Calculated properties

r²SCAN+rVV10 predicts that CH4 adsorbed on hydroxylated monoclinic ZrO2(001), with 7.5 bridging OH per nm² (coverage 0.93 per nm², intact) has a shortest nonbonded distance from adsorbate H to surface Zr of 3.11 Å and a largest change in C-H bond length on adsorption of 0.005 Å.